Compound, Symmetry, System, Theory, Remark, Electron effective mass [m₀], expt.
trigonal Mg3Cd3S5Se, "P3m1, #156", -, revPBE, -, 0.19, -
orthorhombic MgSiAs2O8, "Amm2, #38", -, TPSS, -, 0.40, -
trigonal ordered In0.25Ga0.75Se, "P3m1, #156", "+2% biaxial strain in the (0001) plane, other dimensions held", PBE+D3(BJ), doubtful: the gap is so narrow that the bands may be inverted, 0.06, -
monoclinic Cs2PNO6, "Pm, #6", -, AM05, -, 1.23, -
trigonal Pb2CaI6 (lead calcium iodide), "P3m1, #156", +1.5% biaxial strain in the (0001) plane, r2SCAN+D3(BJ), -, 0.38, -
monoclinic SnGeSSe, "Pm, #6", -1.5% biaxial strain in the (001) plane, rVV10, -, 0.27, -
orthorhombic CuBiSCl2, "Cmcm, #63", -, PBEsol+D3(BJ), -, 0.39, -
hexagonal In2GaAlO6 (indium gallium aluminum oxide), "P-6m2, #187", "+3% biaxial strain in the (11-20) plane, other dimensions held", DFT-PBE, -, 0.19, -
zuktamrurite (FeP2), -, -, DFT (r2SCAN), -, 1.28, -
monoclinic ZnAl6SnN8 (zinc aluminum tin nitride), "Pm, #6", -3% uniaxial strain along [010], DFT-PBE, -, 0.27, -
rhombohedral Mg2TiGeO6, "R3, #146", "+1% uniaxial strain along [0001], other dimensions held", DFT (LDA), -, 1.38, -
monoclinic Sr2HfZrO6 (strontium hafnium zirconium oxide), "P2_1/c, #14", +1.6% biaxial strain in the (001) plane, DFT (LDA), -, 0.61, -
GaB7N8, Imm2, -, GFN1-xTB (tight binding), -, 0.96, -
columbite TiO2, -, -, DFT-PBE, doubtful, 2.01, "TiO2 (anatase, I41/amd): electron mass 1 m_e (approximate)"
KLiTa2O6, C2, -1% biaxial strain in the (010) plane, DFT (LDA), -, 2.46, -
rhombohedral ordered Ga0.5Al0.5Sb, "R3m, #160", -, AM05, doubtful: the gap is so narrow that the bands may be inverted, 0.03, -
orthorhombic KCu2VSe4 (potassium copper vanadium selenide), "Ama2, #40", -1% biaxial strain in the (100) plane, DFT-PBE, -, 2.72, -
rhombohedral ScYO3 (scandium yttrium oxide), "R3c, #161", -, DFT (LDA), -, 1.10, -
orthorhombic ordered Mg0.25Zn0.75O, "Pmm2, #25", -0.75% biaxial strain in the (001) plane, DFT-PBE, -, 0.20, -
orthorhombic Ga3AlPAs3, "Amm2, #38", -0.8% uniaxial strain along [010], GLLB-SC, -, 0.08, -
rhombohedral InGaAl2O6 (indium gallium aluminum oxide), "R3, #146", +1.6% biaxial strain in the (0001) plane, DFT (LDA), -, 0.27, -
CsRbSnF6, P3m1, -, DFT-PBEsol, -, 0.66, -
hexagonal BaGeO3, "P6_3mc, #186", -, DFT-PBE, -, 0.36, -
CdBr2, -, sheet, DFT (LDA), -, 0.35, -
β-Li3PO4, "Pmn2_1, #31", +1.6% uniaxial strain along [001], DFT-PBE, -, 0.61, -
WMoSe2Te2, P3m1, -1.5% biaxial strain in the (0001) plane, optB88-vdW, "doubtful: the k-points may have missed a band edge, or a crossing of bands", 0.56, -
rhombohedral ordered Sn0.5Ge2.5N4, "R-3m, #166", -, DFT-PBE, -, 0.15, -
orthorhombic Hf2ZrTiO8 (hafnium zirconium titanium oxide), "C222, #21", +1% biaxial strain in the (001) plane, DFT (r2SCAN), -, 1.00, -
rhombohedral ordered Cd0.5Zn0.5Te, "R3m, #160", -, GLLB-SC, -, 0.08, -
orthorhombic Ba2TiPbO6 (barium titanium lead oxide), "Amm2, #38", +3.6% biaxial strain in the (100) plane, DFT (r2SCAN), -, 0.68, -
orthorhombic ordered Hf0.25Zr0.75O2, "Pmmm, #47", -, optB88-vdW, -, 0.84, -
cubic ordered CsI0.5Br0.5, "Fm-3m, #225", -, RPBE, -, 0.31, -